Simulation summary

LAK ΔSCF on r²SCAN geometries gives an In atom (with a share of the trapped electrons; neighbours O at 2.15, 2.18, 2.31 and 2.35 Å; nearest metal Zn at 2.64 Å; 2.8 Å from the defect) at interstitial H (charge -1; as a hydroxyl; nearest metals Ga at 2.5 Å, In at 2.8 Å, Zn at 3.1 Å, Ga at 3.2 Å and Zn at 5.4 Å) in amorphous InGaZnO4 of low density (5.24 g/cm³) (remark: not checked against measurements; a learned potential made the glass; it may ionize in a larger cell; metals trap two of the electrons, and in HSE06 such forms are almost never as stable as charge +1; includes a lasting rearrangement of the glass; without the cell's charged background, about 0.2 eV higher per unit of positive charge) an In 3d binding energy relative to the average for indium in the defect-free film of -0.39 eV.